DFT results

- elementary step SiI3OH* + * → SiI2OH* + I* on tetragonal MoSi2(112) with Si termination: harmonic transition-state theory on optB88-vdW//rev-vdW-DF2 (remark: the same calculation in rev-vdW-DF2 missed its lab check on barriers) base-10 logarithm of the forward reaction rate constant in s⁻¹ at 200 °C 10.2, base-10 logarithm of the forward reaction rate constant in s⁻¹ at 300 °C 10.7, base-10 logarithm of the forward reaction rate constant in s⁻¹ at 400 °C 11.1, log₁₀(k_−1/s⁻¹), reverse step, per site with θ = 1 for each reacting adsorbate, T = 300 °C -2.5, log10 of the fraction of gas-phase collisions with the surface that lead to reaction at 300 °C -0.2
- a-Al2O3 (7.2 OH/nm²), reaction O-H* + Ru(tmm)(CO)3 → O-Ru(CO)3(tmm·H)* (Ru(tmm)(CO)3 = tricarbonyl(trimethylenemethane)ruthenium) at a full inhibitor layer of (dimethylamino)trimethylsilane (bound by SiMe3(NMe2) + H* → SiC3H9* + C2H7N; 2.7 per nm²), 1.11 nm² cell, gas at 10 Pa: transition-state theory on optB88-vdW//r2SCAN+rVV10 (remark: not checked against measurements; one patch of a glass that a learned potential made; the product can fall back, so it assumes a further step that takes 1 s; the slab has a lower form; with estimated vibrations) log10(r_net / s⁻¹) per site at 150 °C, competing reactions neglected -28.3, log10(r_net / s⁻¹) per site at 250 °C, competing reactions neglected -25.6, log10(r_net / s⁻¹) per site at 350 °C, competing reactions neglected -23.7
- unmodified ruthenium (0001), ordered monolayer of the alcohol C12H26O (R-OH → RO* + ½ H2, R = dodecyl), 5.29 molecules per nm², 1 per cell: optB88-vdW on rev-vdW-DF2 geometries (remark: this kind of calculation missed its lab check; such changes were mostly too negative; noisy by about 0.05 eV) coating-induced work function change -2.16 eV
- InGaZnO4 in the amorphous state, O atom (bonded to 1 In and 2 Ga; 3.51 Å from the defect) at interstitial H (charge +1; as a hydroxyl; nearest metals Ga at 2.5 Å, In at 2.6 Å, In at 2.7 Å, In at 2.9 Å and Ga at 2.9 Å): HSE06 on r2SCAN geometries (remark: such values missed their lab check; a learned potential made the glass; includes a lasting rearrangement of the glass; the sign means little, as η is near 1) C_Q(¹⁷O) -3.23 MHz
- H-covered Si(001)-2×1, band of the bend of SiH bonded to three Si (the higher in wavenumber of 2 such; one mode per cell) at the reacting site after the step BH3(g) + H* → BH2* + H2(g) (at a surface Ge atom next to Si), 2.4 nm² cell: GGA-PBEsol (remark: not checked against measurements; the product may have lower forms; rough, from few k-points) absolute IR intensity A per cell (E ∥ surface, both directions summed) 340 km/mol
- t-ZrO2 (001) slab in vacuum (P42/nmc, 6 cation layers), indexed on a 3.6 × 3.6 × 5.2 Å cell, with 1 × (O replaced by NH) on each face per 26 Å² cell: LDA on r2SCAN+rVV10 geometries (remark: not checked against measurements) E_surf (mean of both faces, relative to the crystal and free NH3 and H2O at 0 K) 2.28 J m-2, formation energy relative to bulk monoclinic P21/c and gas-phase NH3 and H2O at 0 K 667.4 meV per cation, polymorph energy of the bulk from which the slab was cut, measured from the monoclinic (P21/c) bulk 54.7 meV per cation, reaction energy ΔE per replacement of O with NH on the pristine film, consuming NH3 and releasing H2O (negative if favourable) 0.992 eV
- cubic BAs (F-43m), interstitial Si, charge +2, no free-carrier scattering, 1e20 defects/cm³, 300 K, relaxation-time approximation: PBEsol (partly with r2SCAN force constants) + T-matrix and Boltzmann transport (remark: the same calculation in r2SCAN missed its lab check on dopants that give free carriers; from a small supercell, whose images affect the defect strongly) 50% accumulation frequency of the lattice thermal conductivity 1.9 THz, mean free path below which phonons carry 50% of the heat 930 nm
- gaseous Si(CH3)3(OC(CF3)(CHC(CF3)(O))): PBE0-D3(BJ) molecular dipole 2.51 D, energy of the highest occupied molecular orbital (HOMO) -8.15 eV, calculated ΔE_HOMO-LUMO 5.50 eV, zero-point energy 468.5 kJ/mol, standard molar entropy at 298 K 601 J/(mol K)
- gaseous P(OH): PBE0-D3(BJ) permanent electric dipole moment 1.56 D, HOMO eigenvalue -6.05 eV, calculated E_gap (HOMO-LUMO) 3.75 eV, ZPE 33.6 kJ/mol, standard molar entropy at 298 K 243 J/(mol K), harmonic ν̃ of the most intense IR band 838 cm^-1
- LuAl₂ (Fd3̄m), off-center Cl on Al's site: LAK + defect scattering theory (remark: not checked against measurements) dilute-limit defect resistivity per at.% 30.1 μΩ cm per at.%
- bare Cu(111) slab, reaction C5H7O2* + H2O → Hacac + OH* at a full inhibitor layer of acetylacetone (enol) (bound by Hacac → C5H7O2* + ½ H2; 2.7 per nm²), 1.48 nm² cell, gas at 10 Pa: transition-state theory on r2SCAN+rVV10 (remark: this method missed its lab check on layers' densities and losses; an upper limit; from a constrained structure, not a true saddle; with estimated vibrations) log10 of the reaction probability at 250 °C -4.5
- atomic Cl adsorbed on amorphous SiO2 with 4.1 Si-CH3 per nm², coverage 0.69 per nm²: r2SCAN+rVV10 (remark: one small patch, and a learned potential made the glass; at best metastable, as a reacted form is lower in r2SCAN+rVV10) slab deformation energy 0.02 eV, adsorbate-surface interaction energy relative to the deformed fragments -0.45 eV, nonlocal correlation contribution to the adsorption energy (dispersion) -0.15 eV, change in zero-point vibrational energy on adsorption 0.01 eV
- Ir (Fm-3m), suspended 0.44 nm diameter [111]-oriented nanowire, 7 atoms per repeat: PBEsol on rescaled r2SCAN geometries (remark: another spin state competes) N(EF) (with broadening, EF within the gap) 0.908 states/(eV atom)
- gas-phase reaction Si(OCH3)3(CH2CH2CH3) + cyclo[OSiH2OSiH2] → Si(OCH3)2(CH2CH2CH3)(OSiH2OSiH2OCH3), second reactant: a molecular model of a siloxane ring of two Si; surface modeled: silica: ωB97X-D3(BJ) internuclear distance R(Si-O) of the ruptured bond in the reaction product 3.49 angstrom, MBO of the broken Si–O bond in the product 0.00, Si–O internuclear separation for the product's new bond 1.64 angstrom, Hirshfeld charge on the less positive Si at the reaction site in the product 0.46 e, Hirshfeld charge on the more positive Si at the reaction site in the product 0.52 e
- reaction Mo(C2H4)(CO)5(g) + e⁻ → Mo(CO)5⁻(g) + C2H4(g): PBE0-D3(BJ)//ωB97X-D3(BJ) (remark: not checked against measurements) thermochemical threshold at 0 K -0.81 eV
- bcc Mo(211) roughened by 0.5 monolayer of its own atoms on random lattice sites, mean of 2 samples, 146 Å² surface cell: r²SCAN (remark: not checked against measurements) fraction of reflected electrons with conserved in-plane wavevector 0.34, interband share of electron reflection 0.44
- an isolated pair of neutral Kr and Ta atoms, lowest electronic state found: scalar-relativistic r2SCAN highest occupied one-electron energy level at an internuclear separation of 0.35 Å -2.72 eV, highest occupied one-electron energy level at an internuclear separation of 0.4 Å -3.32 eV, highest occupied one-electron energy level at an internuclear separation of 0.45 Å -4.07 eV, highest occupied one-electron energy level at an internuclear separation of 0.5 Å -3.72 eV, highest occupied one-electron energy level at an internuclear separation of 0.6 Å -3.46 eV, highest occupied one-electron energy level at an internuclear separation of 0.7 Å -3.48 eV
- gas-phase reaction Mo(NEt2)5 → MoH(NEt2)4 + EtN=CHMe: PBE0-D3(BJ) magnitude of the imaginary vibrational frequency at the first-order saddle point 391 cm^-1, breaking C-H bond length in the transition state 1.811 angstrom, breaking Mo-N bond length in the transition state 2.563 angstrom, Mo-H distance of the forming bond at the TS 1.823 angstrom
- monoclinic HfO2 (P21/c), N on O's site next to interstitial H, charge -1, spin 1/2, on the O site with 3 Hf at a mean 2.08 Å, about C1 symmetry, nucleus: Hf with 7 O at 2.02 to 2.26 Å, 3.31 Å from the atom with the most spin: PBEsol on HSE06 geometries (remark: hardly checked against measurements for such a metal; this charge is never the stable one; the orbital term is left out, and may be large; the isotropic part lacks core polarization) isotropic hyperfine coupling constant of ¹⁷⁷Hf -1.71 MHz, axial hyperfine constant b of hafnium-177 with A∥ = a + 2b 2.23 MHz
- Mg/Sn co-doped zinc-blende AlN (12.5% Mg and 12.5% Sn, as fractions of cation sites), stress-free, one quasi-random Al36Mg6Sn6N48 cell: LDA (remark: not checked against measurements) a-axis lattice constant 4.446 angstrom
- AuBe (P213), r2SCAN structure: LAK vF (Fermi-surface average) 7.91 ×10⁵ m/s
- gas-phase dissociation CF3OCF=CF2⁻ → CF3OCCF2 + F⁻, parent molecule: perfluoro(methyl vinyl ether): ωB97M-V//ωB97X-D3(BJ) (remark: not checked against measurements) dissociation energy D_0 2.28 eV
- amorphous InZnO_x (In/Zn = 1/1), In atom (bonded to 5 O; to 6 O without the defect; 2.23 Å from the defect) at an O vacancy holding one H (charge +1; as H on metal; the missing O was bonded to 4 In; nearest metals In at 2.1 Å, In at 2.2 Å, In at 2.2 Å, In at 2.4 Å and Zn at 3.5 Å): LAK on r2SCAN geometries (remark: such values missed their lab check, which had only other elements; a learned potential made the glass) nuclear quadrupole interaction constant C_Q(¹¹⁵In) -210 MHz
- reaction MoH(NH2)Cp2* → MoHCp2* + NH2* on Mo/N-terminated β-Mo2N(001): rev-vdW-DF2 (remark: this method puts whole depositions too far uphill) ΔE_rxn (species adsorbed separately) -0.05 eV